Calculated properties

According to detailed balance with unit sticking on RPBE//rev-vdW-DF2, CFCOH* on Cu(111) (remark: the same calculation in rev-vdW-DF2 missed its lab check on binding energies) has a log10 of the rate constant for desorption in s⁻¹ at 200 °C of -0.8, a log10 of the rate constant for desorption in s⁻¹ at 300 °C of 2.5 and a log10 of the rate constant for desorption in s⁻¹ at 400 °C of 4.7.
According to ωB97X-D3(BJ), the transition state of the gas-phase oxidative addition Ir(C2H4)(acac) + H2O → IrH(C2H4)(acac)(OH) (singlet path; acac: acetylacetonate) has an absolute frequency of the imaginary mode of 1112 1/cm and a Hirshfeld partial charge summed over the first reactant's atoms of 0.07 e.
At the HSE06 level, Al on Sn's site in rutile SnO2 (P42/mnm) (charge +1, spin 1, about C1 symmetry, nucleus: Sn with 6 O at 2.06 to 2.08 Å, 4.67 Å from the atom with the most spin) shows an atomic spin population (Voronoi partitioning) of 0.000 electrons and an integrated d spin density inside the atomic PAW sphere of 0.001 electrons.
At the r2SCAN+rVV10 level, the band of the O-H stretch of weakly hydrogen-bonded OH bonded to Si (the higher in wavenumber of 2 such; one mode per cell) at the reacting site before the step O-H* + O-MoCl4* → (O)2MoCl3* + HCl (earlier: MoCl5 binds at O-H and loses Cl as HCl) on a-SiO$_2$ surface at a coverage of 4.1 OH/nm² (1.5 nm² cell) (remark: such values missed their lab check in r2SCAN+rVV10; one small patch, and a learned potential made the glass; rough for a hydrogen-bonded group) shows an anharmonic frequency (Morse estimate) of 3547 1/cm.
According to PBEsol ΔSCF on r2SCAN+rVV10 geometries, an N atom (in C4H12N2Si; bonded to 2 C and Si, and to Ru of the surface) of reacted SiH2(NMe2)2 (split into C4H13N2Si (on Ru) and H (on Ru)) on pristine Ru(0001) (coverage 0.99 per nm²) (remark: not checked against measurements; other products may be lower) has a core-level N 1s binding-energy shift (relative to N bonded to 2 C and Si in gaseous SiH2(NMe2)2, after adding the adsorbate-free surface's work function) of 0.04 eV.
According to r2SCAN+rVV10, a Mo atom (in C5MoO5; bonded to 5 C and O, and to 2 Al of the surface) of reacted Mo(CO)6 (split into C5MoO5 (on Al and Ru) and CO (on Al and Ru)) on bare (110) face of RuAl (coverage 1.00 per nm²) (remark: other products may be lower) has a smallest bond length d(Mo–C) of 2.00 Å, a maximum Mo–C bond length of 2.54 Å, a d(Mo–O) of 2.33 Å, a minimum adsorbate–substrate bond length d(Mo–Al) of 2.75 Å, a length of the longest bond from molybdenum to surface aluminum of 2.80 Å and a height h above the top non-H atom of the adsorbate-free slab of 2.2 Å.
According to ωB97M-V//ωB97X-D3(BJ), the gas-phase dissociation TaCl4(StBu)⁻ → TaCl3(StBu)⁻ + Cl (remark: not checked against measurements) has a D(0 K) of 4.42 eV.
According to LC-ωPBE-D3(BJ)/SMD//B3LYP-D4, HF + Ge(SiH$_3$)$_3$(SiH$_2$OH) → SiH$_2$F(OH) + GeH(SiH$_3$)$_3$ (in water) (undissociated molecules at 1 mol/L in pure water, no explicit solvent) (remark: checked against only a few measurements; the continuum hydrates HF too weakly) has a Δ$_r$G(25 °C) of -110.8 kJ mol⁻¹.
According to LDA, HfO$_2$ (polar orthorhombic, No. 29) doped with Sc on 3.12% of cation sites and F on 1.56% of anion sites (stress-free, one quasi-random Hf31ScO63F cell, lowest unconstrained path found for polarization reversal in 32 formula units) (remark: not checked against measurements) has a ΔE$_{sw}$ (switching barrier) of 57.7 meV per formula unit.
According to ωB97M-V//ωB97X-D3(BJ), the gas-phase dissociative ionization e⁻ + GeH3(NCO) → GeH2(NCO)⁺ + H + 2 e⁻ (remark: not checked against measurements) has a 0 K thermochemical limit for the reaction of 11.25 eV.
At the r2SCAN level, interstitial O in amorphous In-Ga-Zn oxide (In:Ga:Zn = 2:1:2) (at a site where it rests at charge 0 as a peroxide ion, with O bonded to Ga at 1.88 Å, Zn at 2.01 Å, and O bonded to In at 2.12 Å, Zn at 2.16 Å, In at 2.50 Å, Fermi level at the conduction band minimum, against ½O2) (remark: a learned potential made the glass; not checked against measurements, and a related check on crystals missed; a single hole may be bound too weakly; one site in one model) shows an E$_{form}$, charge state -1 of 0.32 eV.
At the ωB97M-V/SMD//B3LYP-D4 level, aqueous-phase scission of the titanium–oxygen bond in Ti(OH)$_3$-OTi(OH)$_3$ (a molecular model for TiO$_2$) by H$_2$O$_2$ (whose oxygen–oxygen bond stays intact) (3 further explicit waters, etchant at 1 mol/L, a path on which the metal first binds the new group) (remark: this method missed its lab check; the metal has fewer neighbors than in many solids, so may react far more easily than its film; the metal may hold too few waters; ωB97M-V's barriers on metals are below measured ones; forms with a further bridge, which can be much lower, were left out) shows a gas-phase electronic contribution to ΔG‡ at 25 °C of -58.8 kJ mol⁻¹, a solvation part of ΔG$_{act}$ (continuum model, T = 25 °C) of 58.6 kJ mol⁻¹, a ΔZPE‡ at 25 °C of 1.6 kJ mol⁻¹, a thermal correction to ΔH‡ at 25 °C (ZPE not included) of -6.3 kJ mol⁻¹ and an activation entropy term −TΔS‡ at 25 °C of 66.7 kJ mol⁻¹.
According to a collision-limit estimate on r2SCAN-D4//PBE0-D3(BJ), the gas-phase reaction MnCp(CO)2(NMe3) → MnCp(CO)(NMe3) + CO (remark: not checked against measurements; a ground state's spin is unsure) has a log10(k∞,max/s⁻¹) at 200 °C of -2.0, a log10(k∞,max/s⁻¹) at 300 °C of 1.8 and a log10(k∞,max/s⁻¹) at 400 °C of 4.4.
At the r2SCAN-D4//ωB97X-D3(BJ) level, the gas-phase dissociative electron attachment e⁻ + BH2Et → BH2 + C2H5⁻ (remark: not checked against measurements) shows a 0 K thermochemical limit for the reaction of 4.46 eV.
At the rev-vdW-DF2 level, a WS$_2$ monolayer on a polar CuInP$_2$Se$_6$ monolayer (2×2 on 1×1 cells, the polar layer strained to fit, the polar layer's dipole towards WS2, which lies on its side with the Cu) (remark: not checked against measurements) shows an interlayer binding energy of 18.99 meV/Å^2, a perpendicular distance between facing atomic planes of neighbouring layers of 3.300 Å and a V(top vacuum) − V(bottom vacuum) of 0.269 V.
According to CCSD(T)//PBE0-D3(BJ), the gas-phase reaction GaMe2(NEtMe) → GaMe(NEtMe) + Me (remark: not checked against measurements) has a bond dissociation enthalpy at 298 K of 324.2 kJ mol⁻¹.